- ZnTlAlSe$_3$Te in P1, (001) biaxial strain, ε = -0.5%: LDA calculated band gap 0.54 eV
- SrSnF$_6$ in P312, +5.4% shear deformation between [11$\bar{2}$0] and [1$\bar{1}$00]: r2SCANh calculated band gap 7.66 eV
- SiO$_2$ in Ibam, -2.4% uniaxial deformation along [100]: HSE06 calculated band gap 7.69 eV; vs experimental value: unstrained SiO2 (phase not stated): band gap = 9.0 eV (300 K)
- monoclinic InNbO$_4$: HISS calculated band gap 5.79 eV
- SnPbGe$_2$Te$_6$ in P312, (0001) biaxial strain, ε = +1%: r2SCAN+SOC calculated band gap 0.00 eV
- LiMgGaO$_3$ in Imm2: r2SCAN+D3(BJ) calculated band gap 4.30 eV
- ordered Ba$_{0.25}$Ca$_{0.75}$O in Pm$\bar{3}$m: PBEsol+D3(BJ) calculated band gap 2.29 eV
- HfZrMoRh in P4mm, external pressure of 9 GPa: HSE06 calculated band gap 0.00 eV
- YRh$_2$Al$_2$ in Fmmm: HSE06 calculated band gap 0.00 eV
- ordered In$_{0.25}$Ga$_{0.75}$As in Pmm2, (010) biaxial strain, ε = -1%: r2SCAN+D4 calculated band gap 0.69 eV; vs experimental value: In0.25Ga0.75As (alloy, F-43m): band gap = 1.18 eV (film, strained on GaAs, optical measurement)
- ordered Sn$_{0.25}$Ge$_{0.25}$Si$_{0.5}$O$_2$ in Immm: HSE06 calculated band gap 4.70 eV
- Na4AgI5 in Immm: DD-RSH-CAM calculated band gap 4.75 eV
- CuTe in P4$_2$/mnm: HSE06 calculated band gap 0.00 eV
- Ga4In2N4SbP in Cm: optB86b-vdW calculated band gap 0.00 eV
- ordered GaP$_{0.4}$As$_{0.4}$Sb$_{0.2}$ in R3m: HISS calculated band gap 0.95 eV
- ScGaAlN$_3$ in I4mm, uniaxially strained by +1.6% along [001], zero transverse strain: rSCAN calculated band gap 1.24 eV